## step in which adsorbed Ru(CH3)F4 and adsorbed H react to give adsorbed RuF4 and adsorbed CH4 on Ru(0001)
rev-vdW-DF2 results
Ru-C distance in the transition state (breaking bond): 2.12 Å
C-H distance in the transition state (forming bond): 1.95 Å
magnitude of the transition state's imaginary frequency (rigid slab): 221 cm-1
net Bader charge on the adsorbate in the transition state: -1.25 e
zero-point correction to the forward barrier: 0.07 eV